DFT results

atomic Cl adsorbed on bare θ-TaN(0001), ending in Ta, surface coverage 1.12 /nm² by RPBE (remark: the same calculation in r2SCAN+rVV10 missed its lab check; the surface is metastable, as it has a lower form) → adsorption energy, defined as E(adsorbate/surface) − E(surface) − E(free adsorbate) -4.50 eV, E$_{ads}$ (vs. ½ Cl$_2$) -3.20 eV